DFT results

formula & symmetry & functional & result \\
\hline
tetragonal Hf$_{2}$TiSb & P4/mmm & r2SCAN meta-GGA & mean atomic volume 20.7 A^3/atom \\
trigonal tin ditelluride & P-3m1 & DFT-LDA & density of states within about 0.2 eV of the Fermi energy 0.523 states/eV per atom; ⟨v$_{F}$⟩ 9.797 10⁵ m/s \\